The reaction N-H* + WF6 → N-WF5* + HF on a-Si₃N₄ slab terminated by NH₂ (4.3 nm⁻²) and NH (4.3 nm⁻²) (1.16 nm² cell, gas at 10 Pa) was studied in transition-state theory on optB88-vdW//r²SCAN+rVV10 (remark: r2SCAN+rVV10 missed its lab check on sticking probabilities; its edge-sharing tetrahedra may be unusually reactive; one patch of a glass that a learned potential made; the adsorbed molecule has a nearly broken bond; the saddle may be that of another motion; the slab has a lower form), where its Arrhenius Ea of the reaction from the adsorbed state at 250 °C equals 0.65 eV and its log10 of the first-order rate constant for reaction of the adsorbed species, in s⁻¹, at 250 °C equals 9.6. Within transition-state theory on rev-vdW-DF2//r²SCAN+rVV10, the reaction Ru(EtCp)2 → C14H17Ru* + H* (by C-H scission; Ru(EtCp)2 = bis(ethylcyclopentadienyl)ruthenium) at a full inhibitor layer of benzotriazole (bound by benzotriazole → C6H5N3*; 1.9 per nm²), less one molecule per cell, on clean Ru(0001) (1.57 nm² cell, gas at 10 Pa) (remark: not checked against measurements; with estimated vibrations) is found to have an Arrhenius Ea of the reaction from the adsorbed state at 250 °C of 0.09 eV, a log10 of the first-order rate constant for reaction of the adsorbed species, in s⁻¹, at 250 °C of 12.2, a log10 of the back-reaction rate constant in s⁻¹ at 250 °C of 6.9 and a log10 of the reaction probability per surface collision at 250 °C of 0.0. The reaction O-H* + HfCp(NMe2)3 → O-Hf(C5H5)(NMe2)2* + HNMe2 (HfCp(NMe2)3 = (cyclopentadienyl)tris(dimethylamido)hafnium) at a full inhibitor layer of 3-hexyne (bound by hexyne + H* → C6H11*; 2.5 per nm²) on a-HfO₂ with a surface OH coverage of 6.7 per nm² (1.19 nm² cell, gas at 10 Pa) was studied in transition-state theory on HSE06-D3(BJ)//r²SCAN+rVV10 (remark: not checked against measurements; a surface atom is drawn up, over an unknown barrier; an unconfirmed saddle; one patch of a glass that a learned potential made; with estimated vibrations), where its Arrhenius Ea of the reaction from the adsorbed state at 250 °C equals 2.28 eV, its log10 of the first-order rate constant for reaction of the adsorbed species, in s⁻¹, at 250 °C equals -13.9, its log10 of the back-reaction rate constant in s⁻¹ at 250 °C equals 7.1 and its log10 of the reaction probability per surface collision at 250 °C equals -26.4. The reaction HfCl4 → HfCl3* + Cl* at a full inhibitor layer of pivalic acid (bound by tBuCOOH → C5H9O2* + ½ H2; 3.4 per nm²), less one molecule per cell, on clean Cu(111) (1.48 nm² cell, gas at 10 Pa) was studied in transition-state theory on optB88-vdW//r²SCAN+rVV10 (remark: not checked against measurements; the inhibitors move aside, over an unknown barrier; with estimated vibrations), where its Arrhenius Ea of the reaction from the adsorbed state at 250 °C equals 0.49 eV, its log10 of the first-order rate constant for reaction of the adsorbed species, in s⁻¹, at 250 °C equals 8.4, its log10 of the back-reaction rate constant in s⁻¹ at 250 °C equals 9.9 and its base-10 logarithm of the per-site forward rate in s⁻¹ at 250 °C, assuming no reverse reaction equals 4.1. The reaction Hf(NMe2)4 → C8H23HfN4* + H* (by C-H scission; Hf(NMe2)4 = tetrakis(dimethylamido)hafnium) at a full inhibitor layer of hexanethiol (bound by HexSH → C6H13S* + ½ H2; 6.1 per nm²) on bare W(110) (1.48 nm² cell, gas at 10 Pa) was studied in transition-state theory on r²SCAN+rVV10 (remark: not checked against measurements; from a constrained structure, not a true saddle; the inhibitors move aside, over an unknown barrier; with estimated vibrations), where its Arrhenius Ea of the reaction from the adsorbed state at 250 °C equals 9.98 eV, its log10 of the first-order pre-exponential factor for reaction of the adsorbed species in s⁻¹ at 250 °C equals 8.5, its log10 of the first-order rate constant for reaction of the adsorbed species, in s⁻¹, at 250 °C equals -87.6 and its log10 of the reaction probability per surface collision at 250 °C equals -103.6. Within transition-state theory on optB88-vdW//r²SCAN+rVV10, the reaction [C2H5O]* + Ru(tmm)(CO)3 → [C2H5O]Ru(tmm)(CO)2* + CO (Ru(tmm)(CO)3 = tricarbonyl(trimethylenemethane)ruthenium) at a full inhibitor layer of ethanol (bound by EtOH + OH* → C2H5O* + H2O; 5.4 per nm²) on a-Al₂O₃ with a surface OH coverage of 7.2 per nm² (1.11 nm² cell, gas at 10 Pa) (remark: not checked against measurements; one patch of a glass that a learned potential made; the slab has a lower form; with estimated vibrations) is found to have an Arrhenius Ea of the reaction from the adsorbed state at 250 °C of 1.99 eV, a log10 of the first-order rate constant for reaction of the adsorbed species, in s⁻¹, at 250 °C of -7.2, a log10 of the back-reaction rate constant in s⁻¹ at 250 °C of 12.4 and a log10 of the reaction probability per surface collision at 250 °C of -18.6. The reaction O-[C3H9Si]* + HfCpCl3 → O-Hf(C5H5)Cl2* + [C3H9Si]Cl (HfCpCl3 = trichloro(cyclopentadienyl)hafnium) at a full inhibitor layer of (dimethylamino)trimethylsilane (bound by SiMe3(NMe2) + H* → SiC3H9* + C2H7N; 2.8 per nm²) on a-SiO₂ with a surface OH coverage of 4.1 per nm² (1.45 nm² cell, gas at 10 Pa) was studied in transition-state theory on rev-vdW-DF2//r²SCAN+rVV10 (remark: not checked against measurements; one patch of a glass that a learned potential made; the slab has a lower form; with estimated vibrations), where its Arrhenius Ea of the reaction from the adsorbed state at 250 °C equals 1.93 eV, its log10 of the first-order rate constant for reaction of the adsorbed species, in s⁻¹, at 250 °C equals -7.2, its log10 of the back-reaction rate constant in s⁻¹ at 250 °C equals 1.5 and its log10 of the reaction probability per surface collision at 250 °C equals -21.4. Within transition-state theory on rev-vdW-DF2//r²SCAN+rVV10, the reaction MoF6 → MoF5* + F* at a full inhibitor layer of acetylacetone (enol) (bound by Hacac → C5H7O2* + ½ H2; 3.4 per nm²) on bare (100) face of TiN (1.78 nm² cell, gas at 10 Pa) (remark: not checked against measurements; each molecule is taken to wait as the bound ion; from a constrained structure, not a true saddle; its electronic state is in doubt; the adsorbed precursor is ionized, so this holds only at about one per cell; the top may be a constrained point on the way into the layer; with estimated vibrations) is found to have an Arrhenius Ea of the reaction from the adsorbed state at 400 °C of 1.75 eV, a log10 of the first-order rate constant for reaction of the adsorbed species, in s⁻¹, at 400 °C of -0.9 and a base-10 logarithm of the per-site forward rate in s⁻¹ at 400 °C, assuming no reverse reaction of -2.7. Within transition-state theory on optB88-vdW//r²SCAN+rVV10, the reaction O-H* + Hf(NO3)4 → O-Hf(NO3)3* + HNO3 on hydroxylated m-ZrO₂(1̄11) with 4.5 × 10¹⁴ bridging OH/cm² (1.33 nm² cell, gas at 10 Pa) (remark: r2SCAN+rVV10 missed its lab check on sticking probabilities; a higher saddle may lie on the way; a lower path may exist; includes a rearrangement of the surface; the adsorbed molecule has a nearly broken bond; the saddle may be that of another motion) is found to have an Arrhenius Ea of the reaction from the adsorbed state at 250 °C of 1.59 eV and a log10 of the first-order rate constant for reaction of the adsorbed species, in s⁻¹, at 250 °C of -2.1. The reaction Mo(CO)6 → Mo(CO)5* + CO on a-Ta₂O₅ with a surface OH coverage of 4.7 per nm² (1.27 nm² cell, gas at 10 Pa) was studied in transition-state theory on ωB97M-V//r²SCAN+rVV10 (remark: r2SCAN+rVV10 missed its lab check on sticking probabilities; one patch of a glass that a learned potential made; the slab has a lower form), where its Arrhenius Ea of the reaction from the adsorbed state at 250 °C equals 1.24 eV, its log10 of the first-order rate constant for reaction of the adsorbed species, in s⁻¹, at 250 °C equals 1.1, its log10 of the back-reaction rate constant in s⁻¹ at 250 °C equals 6.4 and its log10 of the reaction probability per surface collision at 250 °C equals -9.0. The reaction [C5H7O2]* + Mo(PhEt)2 → [C5H7O2]Mo(PhEt)* + PhEt (Mo(PhEt)2 = bis(ethylbenzene)molybdenum) at a full inhibitor layer of acetylacetone (enol) (bound by Hacac → C5H7O2* + ½ H2; 3.3 per nm²) on clean Mo(110) (1.54 nm² cell, gas at 10 Pa) was studied in transition-state theory on rev-vdW-DF2//r²SCAN+rVV10 (remark: not checked against measurements; from a constrained structure, not a true saddle; the true top may be higher; with estimated vibrations), where its Arrhenius Ea of the reaction from the adsorbed state at 250 °C equals 1.44 eV, its log10 of the first-order rate constant for reaction of the adsorbed species, in s⁻¹, at 250 °C equals -1.4 and its log10 of the reaction probability per surface collision at 250 °C equals -18.7. The reaction O-H* + Ti(NMe2)4 → O-Ti(NMe2)3* + HNMe2 (Ti(NMe2)4 = tetrakis(dimethylamido)titanium) at a full inhibitor layer of butanethiol (bound by BuSH + OH* → C4H9S* + H2O; 2.7 per nm²), less one molecule per cell, on a-TiO₂ with a surface OH coverage of 4.1 per nm² (1.46 nm² cell, gas at 10 Pa) was studied in transition-state theory on HSE06-D3(BJ)//r²SCAN+rVV10 (remark: not checked against measurements; one patch of a glass that a learned potential made; with estimated vibrations), where its Arrhenius Ea of the reaction from the adsorbed state at 250 °C equals 0.54 eV, its log10 of the first-order rate constant for reaction of the adsorbed species, in s⁻¹, at 250 °C equals 7.8, its log10 of the back-reaction rate constant in s⁻¹ at 250 °C equals 7.3 and its log10 of the reaction probability per surface collision at 250 °C equals 0.0.